RhAl (Pm-3m), free-standing 0.63 nm thick (110) film, 3 atomic layers, with 8 F atoms/nm² adsorbed in an ordered layer on the top face, 300 K, current along [1-10] by r²SCAN (remark: not checked against measurements) → ballistic electrical conductance per unit transverse length 3.04 G₀/nm, area-normalized ballistic conductance 0.373 ×10¹⁵ S/m², specific ballistic conductance (G/A) divided by its bulk value 0.907, conductivity relative to bulk at the same constant relaxation time 0.696, ballistic conductance normalized to the clean-film value in the same crystallographic direction 0.575
Al2Cu (I4/mcm), free-standing (100) slab, 1.1 nm thick,, 11 atomic layers, both faces Al-terminated and cut 1.09 Å above the next Al layer, 300 K, current along [001] by PBEsol on rescaled r²SCAN geometries (remark: not checked against measurements) → ballistic electrical conductance per unit transverse length 14.4 G₀/nm, area-normalized ballistic conductance 1.01 ×10¹⁵ S/m², specific ballistic conductance (G/A) divided by its bulk value 0.886, conductivity relative to bulk at the same constant relaxation time 0.782
Ir (Fm-3m), free-standing (110) slab, 0.27 nm thick,, 2 atomic layers, 300 K, current along [001] by r²SCAN (remark: not checked against measurements) → ballistic electrical conductance per unit width with a rigid -0.2 eV shift of the Fermi level 4.21 G₀/nm, ballistic electrical conductance per unit width with a rigid -0.1 eV shift of the Fermi level 4.32 G₀/nm, ballistic electrical conductance per unit width with a rigid +0.1 eV shift of the Fermi level 5.00 G₀/nm, ballistic electrical conductance per unit width with a rigid +0.2 eV shift of the Fermi level 5.36 G₀/nm
MoSi2 (I4/mmm), free-standing 0.78 nm thick (001) film, 6 atomic layers, both faces Si-terminated and cut 1.29 Å above the next Mo layer, 300 K, current along [010] by PBEsol + non-self-consistent spin-orbit coupling on rescaled r²SCAN geometries (remark: not checked against measurements; very sensitive to the Fermi level) → ballistic electrical conductance per unit transverse length 3.79 G₀/nm, area-normalized ballistic conductance 0.377 ×10¹⁵ S/m², specific ballistic conductance (G/A) divided by its bulk value 3.22, conductivity relative to bulk at the same constant relaxation time 2.34
Ru (P63/mmc), free-standing (11-20) slab, 1.35 nm thick,, 10 atomic layers, 300 K, current along [1-100] by PBEsol on rescaled r²SCAN geometries (remark: not checked against measurements; functionals differ widely on its moments) → ballistic electrical conductance per unit transverse length 14.6 G₀/nm, area-normalized ballistic conductance 0.842 ×10¹⁵ S/m², specific ballistic conductance (G/A) divided by its bulk value 0.594, conductivity relative to bulk at the same constant relaxation time 0.243, ratio of majority-spin to total ballistic conductance 49 %
NiAl (Pm-3m), free-standing 1.82 nm thick (110) film, 9 atomic layers, with 8.6 N atoms/nm² adsorbed in an ordered layer on the top face, 300 K, current along [001] by RPBE on rescaled r²SCAN geometries (remark: not checked against measurements) → ballistic electrical conductance per unit transverse length 18.1 G₀/nm, area-normalized ballistic conductance 0.756 ×10¹⁵ S/m², specific ballistic conductance (G/A) divided by its bulk value 0.783, conductivity relative to bulk at the same constant relaxation time 0.580, ballistic conductance normalized to the clean-film value in the same crystallographic direction 0.779
Ta (Im-3m), free-standing (100) slab, 0.66 nm thick,, 4 atomic layers, 300 K, current along [011] by PBEsol + non-self-consistent spin-orbit coupling on rescaled r²SCAN geometries (remark: not checked against measurements) → ballistic electrical conductance per unit width with a rigid -0.2 eV shift of the Fermi level 9.04 G₀/nm, ballistic electrical conductance per unit width with a rigid -0.1 eV shift of the Fermi level 8.40 G₀/nm, ballistic electrical conductance per unit width with a rigid +0.1 eV shift of the Fermi level 7.76 G₀/nm, ballistic electrical conductance per unit width with a rigid +0.2 eV shift of the Fermi level 7.84 G₀/nm
Al (Fm-3m), free-standing (111) slab, 0.69 nm thick,, 3 atomic layers, with 7.3 F atoms/nm² adsorbed in an ordered layer on the top face, 300 K, current along [10-1] by RPBE on rescaled r²SCAN geometries (remark: not checked against measurements; partly reconstructed from the ideal cut) → ballistic electrical conductance per unit transverse length 13.7 G₀/nm, area-normalized ballistic conductance 1.51 ×10¹⁵ S/m², specific ballistic conductance (G/A) divided by its bulk value 1.05, conductivity relative to bulk at the same constant relaxation time 0.917, ballistic conductance normalized to the clean-film value in the same crystallographic direction 1.28